{"formula": "amorphous HfO2 with 6.7 OH per nm²", "case": "reaction O-H* + Hf(NMe2)4 → O-Hf(NMe2)3* + HNMe2 (Hf(NMe2)4 = tetrakis(dimethylamido)hafnium) at a full inhibitor layer of phenylphosphonic acid (bound by PhPO3H2 + OH* → PC6H5O3* + H* + H2O; 3.3 per nm²), 1.19 nm² cell", "xc": "HSE06-D3(BJ)//r²SCAN+rVV10", "remark": "not checked against measurements; a surface atom is drawn up, over an unknown barrier; one patch of a glass that a learned potential made", "ΔE_rxn (separated reactants → adsorbed products) [eV]": 0.91, "reaction energy between isolated reactants and isolated products [eV]": 0.29}
{"formula": "amorphous Si2N2O (1.7 NH2/nm², 3.4 OH/nm², 3.4 NH/nm²)", "case": "reaction N-H* + Hf(NMe2)4 → N-Hf(NMe2)3* + HNMe2 (Hf(NMe2)4 = tetrakis(dimethylamido)hafnium) at a full inhibitor layer of (dimethylamino)trimethylsilane (bound by SiMe3(NMe2) + H* → SiC3H9* + C2H7N; 2.5 per nm²), less one molecule per cell,, A = 1.18 nm² per cell", "xc": "ωB97M-V//r²SCAN+rVV10", "remark": "not checked against measurements; its edge-sharing tetrahedra may be unusually reactive; one patch of a glass that a learned potential made; the slab has a lower form", "apparent activation energy relative to the separated reactants [eV]": 0.31, "activation barrier relative to the adsorbed state [eV]": 1.25, "shift of the transition-state energy by the inhibitor, inhibited less uninhibited surface, each at its best site [eV]": 1.39, "ΔE_rxn (separated reactants → adsorbed products) [eV]": -0.58, "reaction energy between isolated reactants and isolated products [eV]": -0.69}
{"formula": "clean platinum (111) surface", "case": "H2 adsorbed on a full inhibitor layer of acetic acid (bound by AcOH → C2H3O2* + ½ H2; 7.2 per nm²), A = 1.67 nm² per cell", "xc": "r²SCAN+rVV10", "remark": "a bond of the adsorbed molecule is much longer than in the gas", "difference in cell dipole moment, after minus before adsorption (positive if its positive end points outward) [e Å]": 0.03, "change in work function upon adsorption [eV]": -0.04, "ΔZPE for adsorption [eV]": 0.13, "molar entropy of adsorption (harmonic) at 250 °C and 1 bar [J/(mol K)]": -123}
{"formula": "clean copper (111) surface", "case": "reaction Si(OH)(OtBu)3 → C12H27O4Si* + H* (by O-H scission; Si(OH)(OtBu)3 = tris(tert-butoxy)(hydroxy)silane) at a full inhibitor layer of butanethiol (bound by BuSH → C4H9S* + ½ H2; 6.1 per nm²), less one molecule per cell,, 10 Pa gas pressure, 1.48 nm² cell", "xc": "transition-state theory on optB88-vdW//r²SCAN+rVV10", "remark": "not checked against measurements; a surface atom is drawn up, over an unknown barrier; from a constrained structure, not a true saddle; the inhibitors move aside, over an unknown barrier; with estimated vibrations", "Arrhenius activation energy Ea with the adsorbed state as initial state, T = 250 °C [eV]": 2.66, "log10[k(250 °C)/s⁻¹] for the adsorbed precursor state reacting": -11.6, "log10 γ (γ = reaction probability per collision) at 250 °C": -23.7}
{"formula": "clean ruthenium (0001) surface", "case": "reaction [C6H6N]* + CoCp2 → C5H5* + [C6H6N]Co(C5H5)* (CoCp2 = bis(cyclopentadienyl)cobalt) at a full inhibitor layer of aniline (bound by aniline → C6H6N* + ½ H2; 1.9 per nm²), A = 1.57 nm² per cell", "xc": "r²SCAN+rVV10", "remark": "not checked against measurements", "apparent activation energy relative to the separated reactants [eV]": -0.65, "activation barrier relative to the adsorbed state [eV]": 0.35, "ΔE_rxn (separated reactants → adsorbed products) [eV]": -1.04}
{"formula": "Cl-terminated Si(100)-(2×1) (one Cl per dimer atom) vs. a-SiO2 (4.1 OH/nm²)", "case": "initial uptake of bis(ethylbenzene)molybdenum with no inhibitor, precursor supplied at 10 Pa", "xc": "transition-state theory on HSE06-D3(BJ)//r²SCAN+rVV10 (no better than guessing on published processes)", "remark": "r2SCAN+rVV10 missed its lab check on sticking probabilities; first steps on ideal surfaces, not a film's selectivity; one patch of a glass that a learned potential made; the limits are for a further step that takes 1 s or no time; the slab has a lower form; this approach missed its lab check on selectivity; uptake on Cl-terminated Si is rough; uptake on SiO2 is rough", "lower limit on log10 of the uptake rate on Cl-terminated Si normalized to that on SiO2 at 150 °C": -18.0, "lower limit on log10 of the uptake rate on Cl-terminated Si normalized to that on SiO2 at 250 °C": -14.8, "lower limit on log10 of the uptake rate on Cl-terminated Si normalized to that on SiO2 at 350 °C": -12.6, "upper bound on log10 of the ratio of the uptake rate on Cl-terminated Si to that on SiO2 at 150 °C": -15.6, "upper bound on log10 of the ratio of the uptake rate on Cl-terminated Si to that on SiO2 at 250 °C": -10.3, "upper bound on log10 of the ratio of the uptake rate on Cl-terminated Si to that on SiO2 at 350 °C": -6.6}
{"formula": "amorphous MoO3 with an OH density of 4.1 nm⁻², as a model of native Mo oxide", "case": "reaction O-H* + Ru(EtCp)2 → O-Ru(EtCp)* + EtCpH (Ru(EtCp)2 = bis(ethylcyclopentadienyl)ruthenium) at a full inhibitor layer of 3-hexyne (bound by hexyne + H* → C6H11*; 2.7 per nm²), less one molecule per cell,, A = 1.46 nm² per cell", "xc": "optB88-vdW//r²SCAN+rVV10", "remark": "not checked against measurements; an unconfirmed saddle; one patch of a glass that a learned potential made", "apparent activation energy relative to the separated reactants [eV]": 0.79, "activation barrier relative to the adsorbed state [eV]": 1.88, "shift of the transition-state energy by the inhibitor, inhibited less uninhibited surface, each at its best site [eV]": 1.15}
{"formula": "a-Si3N4 surface bearing 4.3 NH2 groups and 4.3 NH groups per nm²", "case": "H2O adsorbed on a full inhibitor layer of octylphosphonic acid (bound by OctPO3H2 + NH2* → PC8H18O3* + NH3; 4.3 per nm²), A = 1.16 nm² per cell", "xc": "optB88-vdW//r²SCAN+rVV10", "remark": "r2SCAN+rVV10 missed its lab check on layers' densities and losses; one patch of a glass that a learned potential made; the slab has a lower form", "molecular adsorption energy (negative if bound) [eV]": -0.12}